{"compound": "hydrolysis of the Hf–O bond in the HfO2 cluster model Hf(OH)2F-OHf(OH)3 by H2O in aqueous solution", "system": "pure-water hydrolysis, 3 explicit water molecules added", "method": "ωB97M-V/C-PCM//B3LYP-D4", "remark": "this method missed its lab check; the change with temperature is unreliable; the metal has fewer neighbors than in many solids, so may react far more easily than its film; the metal may hold too few waters; ωB97M-V's barriers on metals are below measured ones; forms with a further bridge, which can be much lower, were left out", "log10 of the Eyring rate per bond in s⁻¹ (80 °C, in pure water)": 2.4, "log10 of the Eyring rate per bond in s⁻¹ (160 °C, in pure water)": 4.1}
{"compound": "attack of OH⁻(aq) that breaks the Ti–O bond of Ti(OH)3-OSi(OH)3 (a cluster representing titanium silicate)", "system": "3 additional explicit water molecules, 1 M etchant, hydrolysis", "method": "LC-ωPBE-D3(BJ)/SMD//B3LYP-D4", "remark": "this method missed its lab check; the change with temperature is unreliable; the vibrations don't confirm a saddle; the metal has fewer neighbors than in many solids, so may react far more easily than its film; the metal may hold too few waters; ωB97M-V's barriers on metals are below measured ones; forms with a further bridge, which can be much lower, were left out", "log10 of the Eyring rate per bond in s⁻¹ (80 °C, 1 mol/L of etchant)": 6.6}
{"compound": "aqueous acid attack by H3O⁺ on cluster-modeled low-k organosilicate (Si(OH)3-CH3) with hydrolytic Si-C bond rupture", "system": "dissociative reaction path, 1 M etchant, 3 added explicit waters", "method": "DLPNO-CCSD(T)/CBS//B3LYP-D4 plus ωB97M-V/SMD solvation", "remark": "this method missed its lab check; the change with temperature is unreliable; probably too high, as the hydronium must stay beside the bond", "log10 of the Eyring rate per bond in s⁻¹ (80 °C, 1 mol/L of etchant)": -16.2, "log10 of the Eyring rate per bond in s⁻¹ (160 °C, 1 mol/L of etchant)": -12.7}
{"compound": "aqueous cleavage of the Si-Cl bond of Si(OSiH3)2(OH)-Cl (a cluster model of SiO2 with leftover Cl) by water", "system": "in neat water with 3 additional explicit waters, associative route", "method": "LC-ωPBE-D3(BJ)/SMD//B3LYP-D4", "remark": "this method missed its lab check; the change with temperature is unreliable", "log10 of the Eyring rate per bond in s⁻¹ (80 °C, in pure water)": 4.5, "log10 of the Eyring rate per bond in s⁻¹ (160 °C, in pure water)": 4.5}